DFT results

Crystal & Space group & System & Theory & Remark & Result \\
\hline
Hf2SnS4Se2 & Cm, #8 & two-dimensional structure, 1 layer & PET-MAD-S 1.6+D3(BJ) (machine-learned potential) & - & formation enthalpy -1.27 eV/atom \\
pyrochlore In2Ir2O7 & - & - & SevenNet-l3i5 (machine-learned potential) & - & mean atomic volume 11.7 A^3/atom \\
FrLiAg2S2 & C2/m, #12 & - & r2SCAN meta-GGA & - & effective mass of electrons 0.43 m_e \\
Hf4AlC2Sb & P-6m2, #187 & cadmium substituting for antimony, 1 in 4 & r2SCAN meta-GGA & - & energy of substitution 0.01 eV \\
CsPd2F5 & C2/c, #15 & neutral fluorine vacancy defect (site 2 of 2), 32-atom cell & rev-vdW-DF2 & - & electronic DOS in a window of about ±0.4 eV centered on the Fermi energy 0.397 states/eV per atom \\
Ba2AuIn3Al4 & P-4m2, #115 & - & DFT (PBEsol) & - & a 4.664 Å; cell length c 11.38 Å \\
Sc2IrCo & Fm-3m & neutral Sc vacancy, 32-atom cell & HSE06 hybrid DFT & - & electronic DOS in a window of about ±0.4 eV centered on the Fermi energy 0.416 states/eV per atom; degree of spin polarisation around E_F -33.26 %; maximum spin magnetic moment on a single atom 1.654 Bohr magnetons \\
Ir5ZnAl4 (110) & P4/mmm, #123 & 8.4 Å film & DFT (PBEsol) & - & vacuum work function 5.12 eV \\
Ag5Cu2 & I4/mmm, #139 & - & EAM (force field) & - & Hill-averaged shear modulus G_H 32.07 GPa; VRH-averaged elastic modulus E 87.78 GPa; C11 156.1 GPa; C12 73.95 GPa; C13 103.1 GPa; C33 129.3 GPa \\
TaNb5Mo6 & C2/m & Ti substituting for Nb (site 3 of 3), 1 in 10 & r2SCAN meta-GGA & - & electronic DOS in a window of about ±0.4 eV centered on the Fermi energy 0.779 states/eV per atom \\
Nb4SiBi2 & - & (100) thin film, about 10 Å thick (on the ordered crystal's own axes), with Ti for the outermost Nb & DFT (PBEsol) & - & vacuum work function 4.25 eV \\
Al2InSi3C3N3 & P31m, #157 & - & WC & - & effective mass of electrons 0.35 m_e \\
FeZn2 & Cmcm & (110) surface, 10.2 Å film & HSE06 hybrid DFT & doubtful: it includes the strain energy of another functional's geometry & surface energy 1.47 J/m^2 \\
CaGeSeO6 (11-20) & P312, #149 & 9.8 Å film & HISS+SOC & - & computed energy gap 5.11 eV \\
Cd3InGaO6 & R3m, #160 & nitrogen substituting for oxygen (site 5 of 6), 16.7% N & DFT-LDA & - & total spin magnetic moment of the cell 1 Bohr magnetons; maximum spin magnetic moment on a single atom 0.880 Bohr magnetons \\
VIr3 (311) & Pm-3m, #221 & 4.6 Å film & HSE12s & - & electronic DOS in a window of about ±0.2 eV centered on the Fermi energy 0.750 states/eV per atom \\